First-principles data

r2SCAN run on monoclinic La5YC3Se3 in Cm, monoclinic (remark: doubtful: the cell and its end members may not have kept one structure) finished: Y2CSe–La2CSe mixing energy (R-3m endmembers as reference) = 14.14 meV per atom
r²SCAN+SOC run on monoclinic LaY5C3Se3 in Cm, monoclinic (remark: doubtful: it includes the strain energy of another functional's geometry) finished: Y2CSe–La2CSe mixing energy (R-3m endmembers as reference) = 18.58 meV per atom